We ran r2SCAN on Sc3PtAu2In3 [P-62m] (no spin) and found that its volumetric mass density is 9.85 g/cc, its cohesive energy (E_coh) is 4.38 eV atom⁻¹ and its total DOS at the Fermi energy is 0.38 per eV per atom.
When WMoF6 [P4/mmm] is calculated with r²SCAN+U, the volumetric mass density is 4.67 g/cc.
We ran r²SCAN+rVV10 on NaNi2TeO6 [P1] and found that its volumetric mass density is 5.74 g/cc, its decomposition energy (negative if stable) is 93 meV/atom and its cohesive energy (E_coh) is 4.31 eV atom⁻¹.
When Hf2TiN4 [R3m] is calculated with r2SCAN, the volumetric mass density is 8.75 g/cc, the decomposition energy (negative if stable) is 74 meV/atom and the cohesive energy (E_coh) is 6.96 eV atom⁻¹.
When Li2Sr [P6_3/mmc] is calculated with r2SCAN, the volumetric mass density is 1.71 g/cc, the decomposition energy (negative if stable) is -1 meV/atom, the cohesive energy (E_coh) is 1.66 eV atom⁻¹ and the total DOS at the Fermi energy is 0.64 per eV per atom.
When AgMnO2 [C2/m] is calculated with PBE, the volumetric mass density is 6.29 g/cc, the decomposition energy (negative if stable) is 143 meV/atom and the cohesive energy (E_coh) is 4.28 eV atom⁻¹.
We ran r²SCAN+U+rVV10 on MnTi2I6 [P-3m1] and found that its volumetric mass density is 4.91 g/cc and its decomposition energy (negative if stable) is 0 meV/atom.
We ran PBE on aluminium antimonate (AlSbO4) [P2_1/c] and found that its volumetric mass density is 5.52 g/cc, its decomposition energy (negative if stable) is 8 meV/atom and its cohesive energy (E_coh) is 5.13 eV atom⁻¹.
We ran r²SCAN+rVV10 on KBiTc2O6 [R3] and found that its volumetric mass density is 7.22 g/cc, its decomposition energy (negative if stable) is 14 meV/atom and its cohesive energy (E_coh) is 5.05 eV atom⁻¹.
We ran r²SCAN+rVV10 on LiInSnTe4 [I-4] and found that its volumetric mass density is 5.12 g/cc, its decomposition energy (negative if stable) is 30 meV/atom and its cohesive energy (E_coh) is 3.02 eV atom⁻¹.
We ran r2SCAN on LiCaCo2B2 [Cmmm] and found that its volumetric mass density is 4.33 g/cc, its decomposition energy (negative if stable) is 188 meV/atom, its cohesive energy (E_coh) is 4.32 eV atom⁻¹ and its total DOS at the Fermi energy is 0.31 per eV per atom.
When Z-phase CrNbN is calculated with PBEsol, the volumetric mass density is 8.07 g/cc and the total DOS at the Fermi energy is 0.38 per eV per atom.